{"formula": "Mn2Ga3", "sg": "P4/m", "xc": "r²SCAN", "remark": "metallic, and in good metals electrons carry most of the heat", "mean sound velocity (Debye average) [km s⁻¹]": 3.11, "fastest elastic wave speed in any crystal direction [km s⁻¹]": 4.95, "minimum sound velocity over all directions [km s⁻¹]": 2.52, "acoustic impedance Z (polycrystal) [MRayl]": 35.2, "Cahill–Watson–Pohl κL,min at T = 300 K [W/(m K)]": 0.89}